Relaxed structures from a DFT study of these cases:
- an N dangling bond (backed by three Ga) with Se in place of the N near the interface of SiO2 on the polar faces of GaN
- an N dangling bond (backed by three Ga) near the interface of SiO2 on the polar faces of GaN

They can include metastable forms and reference structures, such as a clean host or a free molecule. Learned potentials proposed many of the starting structures, and made any amorphous part.

A periodic cell (Ga79H5N74O73SeSi33), relaxed in HSE06:
265
Lattice="11.4786 0 0 -0.4415 11.4701 0 0.483 -0.349 25.1699" pbc="T T T"
Se 10.741 9.573 0.142
N 8.43 7.2 0.504
N 2.442 8.778 0.567
N 9.41 4.217 0.696
N 3.258 5.721 0.75
N 5.441 8.007 0.736
N 4.569 11.136 0.701
N 1.954 0.452 0.838
N 1.05 3.432 0.845
N 6.26 4.887 0.756
N 0.182 6.426 0.757
N 7.681 10.402 0.848
N 10.32 1.233 0.861
N 7.213 1.955 0.913
N 4.141 2.721 1.012
Ga 8.017 5.437 1.263
Ga 1.922 7.056 1.335
Ga 10.245 7.597 1.271
Ga 7.228 8.573 1.335
Ga 4.129 9.346 1.32
Ga 1.218 10.071 1.334
Ga 6.742 0.152 1.411
Ga 3.73 0.903 1.441
Ga 8.996 2.468 1.42
Ga 11.166 4.697 1.374
Ga 5.026 6.202 1.409
Ga 0.593 1.66 1.464
Ga 5.899 3.203 1.546
Ga 2.788 3.984 1.46
Ga 9.398 10.968 1.486
N 10.267 7.758 3.242
N 11.167 4.71 3.329
N 8.075 5.498 3.259
N 5.006 6.257 3.343
N 1.92 7.035 3.305
N 7.212 8.543 3.29
N 4.127 9.32 3.296
N 1.055 10.065 3.288
N 6.764 0.133 3.371
N 3.689 0.894 3.393
N 0.6 1.667 3.397
N 8.97 2.442 3.379
N 2.783 3.976 3.391
N 9.431 10.852 3.4
N 5.885 3.198 3.459
Ga 0.14 6.507 3.922
Ga 8.519 7.261 3.946
Ga 10.761 9.539 3.912
Ga 1.917 0.374 3.987
Ga 10.307 1.178 4.019
Ga 7.212 1.91 4.02
Ga 4.103 2.688 4.032
Ga 1.016 3.458 4.002
Ga 9.391 4.241 3.966
Ga 6.337 5 3.999
Ga 3.237 5.763 3.981
Ga 5.444 8.047 3.958
Ga 2.373 8.808 3.966
Ga 7.648 10.322 3.978
Ga 4.566 11.086 4.005
N 1.902 0.377 5.934
N 1.01 3.454 5.933
N 9.384 4.243 5.916
N 6.321 5.002 5.942
N 3.245 5.758 5.92
N 0.139 6.516 5.889
N 8.519 7.274 5.905
N 5.444 8.045 5.922
N 2.364 8.825 5.919
N 10.76 9.553 5.878
N 7.651 10.322 5.931
N 10.3 1.162 5.964
N 7.191 1.917 5.955
N 4.092 2.694 5.975
N 4.561 11.089 5.957
Ga 8.955 2.451 6.541
Ga 11.16 4.725 6.536
Ga 1.918 7.032 6.519
Ga 10.285 7.791 6.535
Ga 9.432 10.815 6.54
Ga 6.774 0.13 6.578
Ga 3.66 0.891 6.569
Ga 0.604 1.669 6.576
Ga 5.875 3.216 6.567
Ga 2.759 3.99 6.57
Ga 8.07 5.507 6.6
Ga 5 6.267 6.59
Ga 7.206 8.546 6.581
Ga 4.127 9.307 6.591
Ga 1.021 10.075 6.58
N 1.936 7.04 8.444
N 6.777 0.134 8.53
N 3.649 0.896 8.515
N 0.615 1.664 8.529
N 8.934 2.45 8.466
N 5.855 3.226 8.511
N 2.723 4.006 8.506
N 11.149 4.71 8.478
N 4.999 6.267 8.548
N 10.273 7.795 8.489
N 7.209 8.552 8.541
N 9.447 10.806 8.489
N 8.043 5.504 8.561
N 4.137 9.309 8.562
N 1.022 10.086 8.555
Ga 10.277 1.167 9.015
Ga 0.165 6.515 9.005
Ga 7.175 1.945 9.13
Ga 4.057 2.724 9.062
Ga 9.382 4.216 9.133
Ga 2.341 8.791 9.148
Ga 4.556 11.129 9.125
Ga 1.914 0.39 9.232
Ga 0.982 3.455 9.193
Ga 6.273 4.981 9.248
Ga 3.222 5.768 9.184
Ga 8.523 7.279 9.199
Ga 5.472 8.021 9.213
Ga 10.755 9.538 9.209
Ga 7.687 10.337 9.166
N 10.238 1.181 10.89
N 3.989 2.759 10.941
N 0.223 6.519 10.87
N 7.129 1.956 11.074
N 9.36 4.204 11.071
N 3.23 5.765 11.105
N 2.379 8.8 11.095
N 7.749 10.367 11.11
N 4.538 11.15 11.102
N 0.897 3.428 11.213
N 8.514 7.268 11.172
N 5.489 8.05 11.227
N 10.793 9.484 11.243
N 1.933 0.404 11.286
N 6.217 4.957 11.259
Ga 4.135 9.342 11.469
Ga 11.104 4.844 11.61
Ga 6.805 0.159 11.686
Ga 3.753 1.048 11.728
Ga 0.437 1.571 11.701
Ga 8.925 2.412 11.658
Ga 5.722 3.118 11.714
Ga 10.351 7.595 11.671
Ga 9.543 10.906 11.675
Ga 2.719 3.996 11.784
Ga 8.021 5.449 11.769
Ga 1.896 6.999 11.783
Ga 7.276 8.618 11.877
Ga 1.095 10.031 11.918
Ga 4.912 6.27 11.968
O 10.616 6.054 13.057
O 10.954 0.332 13.179
O 4.879 2.054 13.187
H 2.734 3.925 13.312
H 1.668 6.931 13.294
O 6.641 -0.173 13.421
O 8.935 1.985 13.417
O 8.176 5.314 13.558
O 7.408 8.939 13.666
O 1.434 9.75 13.665
O 4.757 6.416 13.789
Si 9.815 0.925 14.243
Si 9.594 5.584 14.245
Si 7.068 10.354 14.382
O 8.489 11.119 14.726
Si 4.942 2.429 14.789
O 6.025 3.651 14.868
O 10.135 4.248 14.945
O 3.534 10.618 14.918
O 3.091 8.063 14.957
Si 2.348 9.495 14.95
Si 3.884 6.667 15.125
O 3.485 2.893 15.307
O 2.787 5.461 15.29
O 9.599 6.816 15.291
O 10.557 1.677 15.462
O 5.421 1.192 15.692
O 0.958 3.479 15.661
O 6.087 10.233 15.678
Si 10.87 3.201 15.924
Si 2.467 4.002 15.903
Si 4.724 11.076 15.926
O 7.321 5.861 16.024
Si 6.742 4.33 16.157
O 1.495 9.628 16.302
Si 8.48 6.949 16.437
O 4.726 6.757 16.548
O 7.883 3.323 16.683
O 8.168 8.529 16.65
O 10.451 9.926 16.827
O 5.592 4.43 17.297
O 4.215 10.827 17.432
O 10.322 3.356 17.456
O 2.601 4.091 17.484
Si 0.428 9.588 17.486
Si 8.984 9.674 17.473
O 8.049 10.978 17.659
Si 5.208 5.907 17.864
O 9.049 6.47 17.87
Si 8.79 3.212 18.028
O 0.388 8.109 18.173
O 0.857 10.719 18.579
O 6.536 6.406 18.7
O 8.538 1.825 18.791
Si 2.664 4.841 18.891
O 3.996 5.773 18.919
Si 4.837 -0.153 18.959
Si 7.965 0.33 18.967
O 9.355 9.241 18.993
O 6.377 0.294 19.125
O 8.319 4.355 19.082
O 1.36 5.771 19.131
Si 8.074 5.959 19.059
O 3.953 1.186 19.209
Si 0.893 7.283 19.477
O 2.764 3.627 19.929
O 3.971 10.069 19.913
O 2.202 8.057 19.992
Si 1.176 -0.213 20.113
O 1.659 1.316 20.332
Si 3.095 2.087 20.255
O 8.115 11.112 20.314
O 8.547 6.607 20.45
Si 9.388 10.128 20.357
O 10.669 11.088 20.53
O 11.174 7.17 20.594
Si 2.85 9.294 20.806
O 1.651 10.351 21.081
Si 9.713 7.38 21.263
O 9.384 8.952 21.447
O 3.996 2.251 21.584
O 3.361 8.657 22.186
O 5.236 0.085 22.412
Si 4.796 1.572 22.792
O 9.604 6.819 22.805
O 6.017 2.346 23.528
O 5.019 4.701 23.482
O 11.062 4.731 23.538
O 5.562 9.008 23.539
O 1.145 0.75 23.64
O 9.944 2.322 23.568
O 2.371 4.951 23.612
O 1.41 7.607 23.552
O 9.655 10.804 23.609
O 8.392 4.447 23.651
O 6.926 6.616 23.652
Si 2.734 8.504 23.711
O 7.603 -0.198 23.904
O 4.148 7.027 23.893
Si 8.491 7.1 23.936
O 8.21 8.682 23.86
O 2.482 10.145 23.874
Ga 5.43 10.756 23.881
Ga 10.878 0.878 24.045
O 3.643 1.284 23.955
Si 9.844 3.837 24.037
Ga 6.631 4.052 23.966
Ga 0.859 5.917 23.964
Si 3.784 5.401 24.139
Si 2.49 0.179 24.238
Si 5.712 7.593 24.157
Si 8.314 10.239 24.227
H 1.58 3.083 24.993
H 7.643 1.549 25.06
H 4.664 2.349 25.166
